DFT results

Crystal	Symmetry	System	Method	Remark	Result
AgCuCdSiTe4	I-4	-	CAM-B3LYP+SOC	-	softest optical mode frequency at q = 0 (negative if unstable) 44.53 cm^-1
Hg2MgTe4Zn	P3m1	-	PET-OMat-S (machine-learned potential)	without LO-TO splitting	highest Γ-point phonon frequency 248 cm^-1
SrPtCuZn	R3m	+2.4% uniaxial strain along [1-100]	PET-OMat-S (machine-learned potential)	-	softest optical mode frequency at q = 0 (negative if unstable) 63.14 cm^-1
Ruddlesden-Popper barium orthostannate	I4/mmm	+2% uniaxial deformation along [110]	DFT-PBEsol	-	static εr 21.3
AlAs6Ga4Sc	P3m1	using the ScGa4AlP6 cell parameters	DFT-HSE06	-	calculated energy band gap 1.38 eV
MgCuAl	Imma	at 10 GPa	DFT-PBEsol	-	average volume per atom 14.1 Å3/atom
WMoRu2	Cmmm	on the lattice of WMoPt2	DFT (LDA)	-	DOS near EF (about ±0.2 eV) 1.181 states/eV per atom; average band velocity magnitude at EF 4.547 10⁵ m/s
AgCuAl6	Fm-3m	-	DFT-HSE06	-	ΔEf 0.02 eV/atom
RhPt3	P4/mmm	-	DFT-PBEsol	-	DOS near EF (about ±0.2 eV) 1.892 states/eV per atom; unscreened plasma energy averaged over polarisation directions 7.721 eV; ħω_p,ab 7.900 eV; unscreened plasma frequency along c 7.351 eV; orientation-averaged ρλ product 3.759 10⁻¹⁶ Ω m²; in-plane ρ0 × λ (⊥ c) 3.604 10⁻¹⁶ Ω m²
AgBS2	I-42d	-3% biaxial strain in the (001) plane	DFT-HSE06	-	calculated energy band gap 3.01 eV
MoIr	Cmmm	-	DFT-r2SCAN	-	ΔEf -0.21 eV/atom
Ca4Zn2NiRu3	Cm	-	PET-OMat-S (machine-learned potential)	-	average volume per atom 20.6 Å3/atom